Formula & Case & Theory & Remark & Distance from the attacked Ga to the leaving O [Å] & Distance from the attacked Ga to the molecule's O [Å] & Distance from the molecule's O to the transferred H [Å] & Distance from the leaving O to the transferred H [Å] \\
\hline
InGaZnO4 glass & reaction Ga-O + CH3OH → Ga-OCH3 + H-O of one molecule with one Ga-O bond, at one 1.86 Å bond picked as typical, with the attacked Ga bonded to 5 O, and the leaving O to 2 Ga, 1 In and 1 Zn at angles of 91°, 100° and 158° to the bond, with the molecule beside it, before it reacts & r²SCAN+rVV10 & a learned potential made the glass; other bonds change too & 2.03 & 2.26 & 1.03 & 3.41 \\